Computed values

B3AlP2As2 (R3m)
functional: PET-OMat-S (machine-learned potential)
polycrystalline shear modulus in the Voigt-Reuss-Hill approximation: 64.63 GPa
Hill Young's modulus E_H: 161.4 GPa
elastic stiffness c11: 186.0 GPa
elastic stiffness c12: 24.96 GPa
elastic stiffness c13: 84.27 GPa
elastic stiffness c33: 244.2 GPa